monoclinic V4CrFe [#12]
functional: DFT (r2SCAN)
elastic modulus c46: 0.5 GPa

triclinic BiFeO(AsO4) [#2]
functional: r2SCAN+U
total magnetic moment per atom: 0.00 μB per atom

tetragonal MgV4Ru5 [#123]
functional: DFT (r2SCAN)
absorption cross section per particle volume (C_abs/V) for a small sphere immersed in water, 400 to 700 nm: 6.8 μm²/μm³
absorption cross section per particle volume (C_abs/V) for a small sphere immersed in water, 700 to 1350 nm: 2.8 μm²/μm³

TiNb2B6 [P6/mmm]
functional: DFT (r2SCAN)
density of states at the Fermi level: 0.24 per eV per atom

trigonal TlFePuO6 [#163]
functional: DFT (r2SCAN)
Fe spin moment magnitude (with SOC): 3.79 μ_B
Pu spin moment magnitude (with SOC): 1.99 μ_B

trigonal YMg2S3 [#164]
functional: DFT (r2SCAN)
ħω_p (intraband, unscreened): 3.42 eV
lowest unscreened intraband plasma energy over electric-field directions: 1.19 eV
lowest-energy plasmon: 1.63 eV
threshold photon energy ħω_ib for interband absorption: 1.80 eV
width of the transparency window above the plasmon: 0.17 eV
αs (opaque sample): 66 %

monoclinic Na2LaNpO6 [#14]
functional: r2SCAN shifted to the HSE06 gap with spin–orbit coupling
long-wavelength index of refraction: 2.02
electronic contribution to the dielectric constant: 4.10
refractive index at 589 nm: 2.10
long-wavelength Δn: 0.009
Δn(589 nm): 0.009
constringence: 15

orthorhombic dicesium tetrabromocuprate [#62]
functional: r2SCAN+U+rVV10
calculated energy gap: 0.79 eV

tetragonal Mn4Co2GeSi [#115]
functional: DFT (r2SCAN)
Ge quadrupolar coupling magnitude: 5.31 MHz
highest NQR transition frequency for Ge: 0.884 MHz
electric field gradient Vzz at Si: 0.13 ×10²¹ V/m²
Si-site field-gradient asymmetry parameter: 0.00

monoclinic Ag4SF3 [#13]
functional: DFT (r2SCAN)
wavelength of the reflectance dip: 670 nm
R_min at the reflectivity dip: 15 %

monoclinic Ca2LaCo4Ga2 [#12]
functional: DFT (r2SCAN)
remark: metallic, and in good metals electrons carry most of the heat
K/μ: 2.40
longitudinal wave speed cL: 4.28 km s⁻¹
shear-wave speed cs: 2.22 km s⁻¹
average sound velocity: 2.48 km s⁻¹
Debye temperature (ΘD): 275 K
glass limit of κ_lat: 0.67 W/(m·K)

orthorhombic Ca3Pd2As3 [#63]
functional: DFT (r2SCAN)
PDOS(EF) of calcium 3d orbitals per eV per atom of Ca: 0.15
PDOS(EF) of palladium 4d orbitals per eV per atom of Pd: 0.26
PDOS(EF) of arsenic 4s orbitals per eV per atom of As: 0.006
PDOS(EF) of arsenic 4p orbitals per eV per atom of As: 0.40